DFT results

[DD-PBE0] H interstitial in 1:1:2 (In:Ga:Zn) amorphous In-Ga-Zn oxide, sample #6 (162 atoms), Fermi level at the CBM, relative to ½H2 (remark: a learned potential made the glass; the activation energy is too high, to judge by measurements): formation plus migration energy for long-range diffusion, from the lowest-energy site, charge state +1 = 0.69 eV
[HISS] oxygen vacancy (V_O) in amorphous InGaZnO4 quenched at 270 K/ps, sample #4 (168 atoms), Fermi level at the CBM, relative to ½O2 (remark: a learned potential made the glass; not checked against measurements; corrected for the glass's own relaxation): formation plus migration energy for long-range diffusion, from the lowest-energy site, charge state +2 = 4.43 eV
[HSE06 (relaxed in HSE06)] V_O defect in amorphous In-Zn oxide, In/Zn = 2/1, sample #7 (168 atoms), Fermi level at the CBM, relative to ½O2 (remark: a learned potential made the glass; not checked against measurements; corrected for the glass's own relaxation): formation plus migration energy for long-range diffusion, from the lowest-energy site, charge state +2 = 2.63 eV
[HISS] oxygen vacancy in amorphous In–Ga–Zn–O (In:Ga:Zn = 2:3:1), sample #7 (174 atoms), Fermi level at the CBM, relative to ½O2 (remark: a learned potential made the glass; not checked against measurements; a lower path may be missing): formation plus migration energy for long-range diffusion, from the lowest-energy site, charge state +2 = 4.56 eV
[HSE06 (relaxed in HSE06)] interstitial H in amorphous In-Ga-Zn oxide (In:Ga:Zn = 1:3:2), 168-atom sample no. 8, Fermi level at the conduction band minimum, against ½H2 (remark: a learned potential made the glass; the activation energy is too high, to judge by measurements): formation plus migration energy for long-range diffusion, from the lowest-energy site, charge state +1 = 0.57 eV